[HSE06-D3(BJ)//r2SCAN+rVV10] fluorinated anatase TiO2(001), with 4.7 terminal F per nm², etch step HCl(g) → Cl (on 1 Ti) + H (on 1 O) (HCl splitting its H-Cl bond, starting over Ti and O), 1.28 nm^2 surface supercell (remark: not checked against measurements; other bonds change too): E(lowest product found) − E(separated reactants) for the same dissociation (product bonding may differ from the equation) = -0.67 eV
[RPBE//r2SCAN+rVV10] amorphous InGaZnO4 with 6.9 OH per nm², etch step HCl(g) → Cl (held as an anion, near the surface but with no covalent bond to it) + H (on 1 O) (HCl splitting its H-Cl bond, starting over Ga and O), 1.16 nm² cell (remark: not checked against measurements; one patch of a glass that a learned potential made; other bonds change too; the surface is metastable, as it has a lower form): E(lowest product found) − E(separated reactants) for the same dissociation (product bonding may differ from the equation) = -1.37 eV